Simulation summary

crystal; space group; method; result
orthorhombic ScGaSeS2; #31; r2SCAN; "mass per unit volume 3.80 g/cc; ΔE vs. competing phases 7 meV per atom; cohesive energy Ec 4.52 eV per atom"
orthorhombic Na2BaUOS4; #71; r2SCAN; ΔEf -1.96 eV per atom